Au3CuSn4 [P2/m]; DFT-PBE; formation energy -0.15 eV per atom
Cr2Pt2SnSb [R3m]; PET-OMat-S (machine-learned potential) (remark: not the ground state); formation energy -0.15 eV per atom
Ga2Al5P2As5 [R3m]; DFT-PBEsol (remark: doubtful: it includes the strain energy of another functional's geometry); formation energy -0.43 eV per atom
PbSnO2 [R3m]; MACE-MPA-0 (machine-learned potential); formation energy -1.15 eV per atom
CdZn3O4 [C2/m]; DFT-PBEsol (remark: doubtful: it includes the strain energy of another functional's geometry); formation energy -1.35 eV per atom
Na2MgSn [P63/mmc]; optB86b-vdW; formation energy -0.24 eV per atom
Mn6Pt5Cu [Pmmm]; DFT-PBE (remark: doubtful); formation energy -0.26 eV per atom
MgPb3ZnTe5 [Cm]; SevenNet-l3i5 (machine-learned potential); formation energy -0.44 eV per atom
InGaSe2 [P3m1]; DFT (LDA) (remark: doubtful: it includes the strain energy of another functional's geometry); formation energy -0.48 eV per atom
YRu2Si2 [I4/mmm]; DFT-PBEsol; formation energy -0.93 eV per atom
AuGaH4 [Cmmm]; rev-vdW-DF2; formation energy 0.29 eV per atom
Mn2Au [Cmcm]; WC (remark: doubtful: it includes the strain energy of another functional's geometry); formation energy 0.13 eV per atom
Ba3ZnP2S [P4/mmm]; DFT-r2SCAN (remark: doubtful: it includes the strain energy of another functional's geometry); formation energy -1.43 eV per atom
CrMoN2 [P-3m1], P-3m1-ordered, unlike-pair fraction 62%; MACE-MPA-0 (machine-learned potential) (remark: doubtful: the cells may differ in a second way, such as a distortion that only some of them made, so their differences needn't come from the stated change); formation energy -0.43 eV per atom
SnHf2SiO8 [Pmmn]; DFT-PBEsol; formation energy -2.87 eV per atom
WSeTe [P63mc]; DFT (LDA); formation energy -0.32 eV per atom